Simulation summary

At the r2SCAN+D3(BJ) level, AlCuTe₂ (#6) (at p = 1.5 GPa) (remark: doubtful) shows a longest center-to-vertex distance in the Al coordination polyhedron of 2.773 Å. According to HSE06, Al₃GaP₃Sb (#8) (-1% [010] uniaxial strain) has a longest center-to-vertex distance in the Al coordination polyhedron of 2.596 Å and a mean strain normal to the load axis of 0.234 %. According to r2SCAN, AlBNP (#26) (biaxially strained by +1.5% in the (100) plane) has a longest center-to-vertex distance in the Al coordination polyhedron of 1.915 Å and an out-of-plane strain ε_⊥ for the (100) orientation of -0.727 %. At the r2SCAN level, Al₄SiGe₃P₄ (#8) (biaxially strained by -1% in the (001) plane) shows a longest center-to-vertex distance in the Al coordination polyhedron of 2.477 Å and an out-of-plane strain ε_⊥ for the (001) orientation of 0.557 %. At the r2SCAN level, AlGaInN₃ (#8) (biaxially strained by -0.8% in the (010) plane) shows a longest center-to-vertex distance in the Al coordination polyhedron of 1.916 Å and an out-of-plane strain ε_⊥ for the (010) orientation of 0.487 %. At the HSE06 level, AlGaIn₂P₄ (#6) (-2% [010] uniaxial strain) shows a longest center-to-vertex distance in the Al coordination polyhedron of 2.432 Å and a mean strain normal to the load axis of 0.501 %. At the r2SCAN level, AlGa2NAs2 (Imm2) (+0.75% uniaxial strain along [100]) shows a longest center-to-vertex distance in the Al coordination polyhedron of 2.027 Å and a mean strain normal to the load axis of -0.205 %. At the r2SCAN level, RuAl2 (Fddd) (-1% biaxial strain in the (100) plane) shows a longest center-to-vertex distance in the Al coordination polyhedron of 2.725 Å and an out-of-plane strain ε_⊥ for the (100) orientation of 0.506 %. At the r2SCAN level, Al₆PAs₅ (#21) (biaxially strained by +1.5% in the (001) plane) shows a longest center-to-vertex distance in the Al coordination polyhedron of 2.470 Å and an out-of-plane strain ε_⊥ for the (001) orientation of -1.458 %. At the r2SCAN level, Sc6AlGaSi4 (C2/m) (+0.8% biaxial strain in the (001) plane) shows a longest center-to-vertex distance in the Al coordination polyhedron of 2.822 Å and an out-of-plane strain ε_⊥ for the (001) orientation of -0.197 %. At the r2SCAN level, AlPS₃Se (#1) shows a longest center-to-vertex distance in the Al coordination polyhedron of 2.398 Å. According to r2SCAN, Ga2Al3P3As2 (Imm2) (at 2 GPa) has a longest center-to-vertex distance in the Al coordination polyhedron of 2.427 Å and a relative change in volume ΔV/V_0 of -2.266 %.